Within PBEsol ΔSCF on r2SCAN+rVV10 geometries, a C atom (in C5HF6O2; bonded to H and 2 C) of reacted hexafluoroacetylacetone (enol) (split into C5HF6O2 (on Ti) and H (on O)) on bare anatase TiO2(101) (coverage 0.86 per nm²) (remark: its lab check passed, but had no case like this; other products may be lower) is found to have a C 1s core ionization energy (relative to the vacuum level of the surface with no adsorbate, calibrated using one experimental peak) of 290.27 eV. Interstitial Ni in AlSb (F-43m, #216) (neutral) was studied in PBEsol (partly with r2SCAN force constants) + T-matrix and Boltzmann transport (remark: the same calculation in r2SCAN missed its lab check), where its lattice contribution to the thermal conductivity at 300 K with 1 × 10¹⁷ defects per cm³ equals 40.7 W m⁻¹ K⁻¹, its kL (300 K, defect conc. 1e18 cm⁻³) equals 40.3 W m⁻¹ K⁻¹, its lattice thermal conductivity at 300 K for a defect concentration of 1 × 10¹⁹ cm⁻³ equals 36.6 W m⁻¹ K⁻¹, its lattice thermal conductivity (LTC) with 1 × 10^20 defects/cm^3 at T = 300 K equals 23.0 W m⁻¹ K⁻¹ and its phonon thermal conductivity at 300 K and a defect density of 1 × 10²¹ cm⁻³ equals 9.68 W m⁻¹ K⁻¹. the gas-phase reaction Rh(hfac)3 + H2 → RhH(hfac)2 + Hhfac (hfac: hexafluoroacetylacetonato) was studied in transition-state theory on ωB97M(2)//PBE0-D3(BJ) (remark: not checked against measurements; oxidative addition wasn't searched), where its log10 of the pseudo-first-order rate constant in s⁻¹ at 100 Pa of co-reactant and 200 °C equals -12.2, its log10 of the pseudo-first-order rate constant in s⁻¹ at 100 Pa of co-reactant and 300 °C equals -9.1 and its log10 of the pseudo-first-order rate constant in s⁻¹ at 100 Pa of co-reactant and 400 °C equals -6.9. Within HSE06 ΔSCF on r2SCAN+rVV10 geometries, an O atom (in a molecule with no bond to the surface; bonded to H and P) of intact adsorbed BuPO3H2 on non-crystalline SiO2 carrying 4.1 OH per nm² of surface (coverage 0.69 per nm²) (remark: not checked against measurements; one small patch, and a learned potential made the glass; the surface is metastable, as it has a lower form) is found to have a core-level O 1s binding-energy shift (relative to O bonded to H and P in gaseous BuPO3H2) of 0.05 eV. A Ga atom (bonded to 4 O; 3.17 Å from the defect) at an O vacancy holding two H (charge 0; as two H on metals; the missing O was bonded to 1 In, 1 Ga and 2 Zn; nearest metals Ga at 1.9 Å, Zn at 2.2 Å, In at 2.4 Å, Zn at 2.5 Å and Ga at 3.5 Å) in non-crystalline InGaZnO4 formed by cooling at 3 kelvin per picosecond was studied in LAK on r2SCAN geometries (remark: such values missed their lab check; a learned potential made the glass), where its ⁷¹Ga NMR quadrupolar coupling parameter C_Q equals 13.3 MHz. Y4PtGa12 (Im-3m) (r2SCAN structure) was studied in PBEsol, where its G/A (ballistic) across (001) equals 0.280 ×10¹⁵ S/m², its G/A (ballistic) across (110) equals 0.277 ×10¹⁵ S/m² and its G/A (ballistic) across (111) equals 0.281 ×10¹⁵ S/m². silicon substituted for molybdenum in a stack of amorphous SiO2 sandwiched between Mo(110) electrodes with 1.8 extra oxygen atoms per square nanometer (in the electrode's outer plane at interface 1, at a site bonded to 6 Mo + 2 O, 8.9×10¹³ per cm²) was studied in LAK (remark: one site in one model; includes another atom's leaving its site; includes a wider rearrangement of the stack; not checked against measurements), where its formation energy at the electrode's Fermi level (against Si and bcc Mo) equals -1.46 eV. Within r2SCAN-D4/SMD//B3LYP-D4, the aqueous cleavage of the Si-N bond of Si(NH2)3-N(SiH3)2 (a cluster model of silicon nitride) by NH2OH (by its O) (3 further explicit waters, etchant at 1 mol/L, associative path) (remark: this method missed its lab check; the change with temperature is unreliable; ωB97M-V's Si-N barriers are far below those from measured etch rates) is found to have a log₁₀(k_TST/s⁻¹) per bond (80 °C, [etchant] = 1 M) of 2.5. the 16-formula-unit anatase TiO2 cell containing 1 substitutional Ga_Ti and 1 interstitial Li_i (lowest arrangement found, stress-free, space group C2, the ideal anatase cell's axes a ≤ b, single domain at 0 K and fixed strain) was studied in LDA (remark: the same calculation in r2SCAN+rVV10 missed its lab check), where its large-signal εr (E ∥ b, ±1 MV/cm) equals 52.4, its induced polarization along b at 1 MV/cm (stiffer sense) equals 4.54 μC cm⁻², its stored energy density U under an electric field of 1 MV/cm in the less polarizable sense along b equals 2.26 J/cm³, its ΔPb from 0 to 1 MV/cm (E ∥ b, softer sense) equals 4.57 μC cm⁻² and its energy storage density at 1 MV/cm along b, in the softer direction equals 2.28 J/cm³. Within r2SCAN+rVV10, a freestanding (011)-oriented Hf0.5Zr0.5O2 thin film 8 cation layers thick, cut from the ferroelectric orthorhombic Pca2_1 phase (polar axis c, Hf and Zr in alternate planes, with 1 × (O replaced by N on the positive face and H⁺ added on the negative face) per 37 Å² cell) (remark: not checked against measurements) is found to have a σ_surf along the 5.25 Å cell vector (tension-positive convention) of -0.25 N/m, a surface stress perpendicular to the 5.25 Å cell edge (tensile positive) of 4.12 N/m and a magnitude of the surface shear stress along the 5.25 Å cell edge of 0.23 N/m. Within ωB97M-V with measured sublimation enthalpies and rev-vdW-DF2's formation energy of the solid, the reaction 1/2 [Al(N(CH3)2)3]2(g) + RuO4(g) + 11/2 H2(g) → RuAl(s) + 3 HN(CH3)2(g) + 4 H2O(g) (remark: this method missed its lab check) is found to have a change in enthalpy on reaction, ΔH, at 298 K of -8.92 eV. An O atom (bonded to 1 In and 2 Ga; 2.87 Å from the defect) at an O vacancy (charge 0; the missing O was bonded to 1 In and 2 Ga; nearest metals In at 1.7 Å, Ga at 1.8 Å, Ga at 2.5 Å, Ga at 3.3 Å and In at 3.4 Å) in a-In-Ga-O (cation ratio In:Ga = 2:1) was studied in r2SCAN (remark: such values missed their lab check; a learned potential made the glass; includes a lasting rearrangement of the glass), where its ¹⁷O quadrupole coupling C_Q (eQV_zz/h) equals 4.86 MHz and its η (EFG) equals 0.11. Within scalar-relativistic ωB97M-V, the iron–molybdenum neutral-atom pair in isolation (lowest electronic state found, classical scattering by the repulsive part of the potential, by centre-of-mass energy) (remark: not checked against measurements) is found to have a diffusion cross section at 100 eV of 3.53 Å², a diffusion cross section at 300 eV of 2.32 Å², a diffusion cross section at 1000 eV of 1.35 Å² and a diffusion cross section at 3000 eV of 0.715 Å². The reaction Si-N + HBr → Si-Br + H-N of one molecule with one Si-N bond in Si2N2O with an amorphous structure (at one 1.73 Å bond picked for a low transition state, with the attacked Si bonded to 1 O and 3 N, and the leaving N to 3 Si at angles of 93° and 156° to the bond) was studied in r2SCAN on r2SCAN+rVV10 geometries (remark: not checked against measurements; a learned potential made the glass), where its initial-state energy (molecule next to the bond) referenced to the free gas and the bare glass equals 1.05 eV. Within RPBE//r2SCAN+rVV10, the etch step *WCl + *Cl → WCl2(g) (the W is an adatom, and takes Cl from the terrace) on W(110) with a terrace Cl density of 3.5 per nm² (1.13 nm² cell) (remark: not checked against measurements) is found to have an energy of reaction to the adsorbed products, desorption energy not included of 0.05 eV. Within HSE06-D3(BJ)//r2SCAN+rVV10, the reaction HfCp2Me2 → Hf(C5H5)2Me* + Me* (HfCp2Me2 = bis(cyclopentadienyl)dimethylhafnium) on amorphous WO3 slab with a surface OH density of 4.1 per nm², modeling the native oxide on tungsten (1.46 nm² cell) (remark: not checked against measurements; one patch of a glass that a learned potential made) is found to have a reaction energy from the separated reactants to the adsorbed products of -1.52 eV. Within ωB97M-V//ωB97X-D3(BJ), the gas-phase dissociation SiOCl⁻ → SiCl + O⁻ (remark: not checked against measurements) is found to have a reaction energy for dissociation at 0 K of 7.30 eV. Within BEEF-vdW on rescaled rev-vdW-DF2 geometries, Ni_Ru in Ru(10-10) (site depth 0.7 Å) (remark: the same calculation in rev-vdW-DF2 missed its lab check on pure metals) is found to have a substitution energy E_sub (Ni from FM bulk Ni, Ru to bulk Ru) of 0.01 eV and a segregation energy relative to the equivalent site 4.6 Å below the surface (negative if this site is favored) of -0.30 eV. Si dangling bond with two Si and one O back bonds near the interface of Si(001) with a HfO2/SiO2 stack (0.6 Å into the Si from interface 1, the upper (001) face of Si against SiO2, total charge 0, reaction: Si-H + H2O → Si-OH + H2) was studied in r2SCAN (remark: one path at one site in one model; the products have a lower arrangement; only H's modes are counted, with one too many at the saddle; not checked against measurements), where its zero-point vibrational energy (ZPVE) correction to the forward barrier height, with H equals -0.002 eV, its zero-point energy correction to the forward activation energy, with deuterium equals -0.001 eV, its ZPE(transition state) − ZPE(final state) for hydrogen equals 0.115 eV, its ΔZPE of the reverse barrier with deuterium equals 0.081 eV, its zero-point vibrational energy (ZPVE) correction to the energy of reaction, with H equals -0.117 eV and its ZPE correction to the reaction energy (D) equals -0.082 eV. A Cl atom (in ClF, which has no bond to the surface; bonded to F) of reacted ClF3 (split into ClF (with no bond to the surface) and 2 × F (on Si)) on Si(111), with one H on each top Si atom (coverage 0.87 per nm²) was studied in HSE06 ΔSCF on r2SCAN+rVV10 geometries (remark: not checked against measurements; other products may be lower; less sure, as electrons probably drifted into a level that the hole pulls down; a charge-transfer final state, so the main line may lie higher), where its Cl 2p3/2 chemical shift referenced to the chlorine atom bonded to 3 F in the free ClF3 molecule equals -8.31 eV. Within transition-state theory on HSE06-D3(BJ)//r2SCAN+rVV10, the reaction O-H* + HfCp(NMe2)3 → O-Hf(C5H5)(NMe2)2* + HNMe2 (HfCp(NMe2)3 = (cyclopentadienyl)tris(dimethylamido)hafnium) at a full inhibitor layer of ethanethiol (bound by EtSH + OH* → C2H5S* + H2O; 3.3 per nm²) on non-crystalline HfO2 with 6.7 surface OH groups per square nanometer (1.19 nm² cell, gas at 10 Pa) (remark: not checked against measurements; a surface atom is drawn up, over an unknown barrier; an unconfirmed saddle; one patch of a glass that a learned potential made; with estimated vibrations) is found to have an Arrhenius Ea of the reaction from the adsorbed state at 250 °C of 0.71 eV, a decadic logarithm of the rate coefficient in s⁻¹ for reaction out of the adsorbed state at 250 °C of 4.0, a log10(k_rev/s⁻¹) at 250 °C of 7.6 and a base-10 logarithm of the reactive sticking coefficient, 250 °C of -6.5. gaseous Fe(CO)3⁺ (quartet, cation of: tricarbonyliron) was studied in ωB97X-D3(BJ), where its minimum center–ligand bond length r(Fe–C) equals 1.992 Å, its maximum centre-to-ligand Fe–C distance equals 2.092 Å, its smallest ∠(C–Fe–C) equals 96 deg and its maximum C–Fe–C valence angle equals 157 deg. Within PBE0-D3(BJ)//ωB97X-D3(BJ), the gas-phase dissociative ionization e⁻ + Mo(NtBu)F2 → Mo(NtBu)F⁺ + F + 2 e⁻ (remark: not checked against measurements) is found to have a 0 K thermochemical limit for the reaction of 12.69 eV. Within r2SCAN-D4//ωB97X-D3(BJ), an intermediate of the gas-phase ligand exchange AlH(CH3)2 + Al(C2H5)3 → Al(C2H5)(CH3)2 + AlH(C2H5)2 (singlet, with both the old and the new bonds) (remark: not checked against measurements) is found to have an enthalpy minus the summed enthalpies of the isolated reactants, all at 298 K of -127.8 kJ/mol.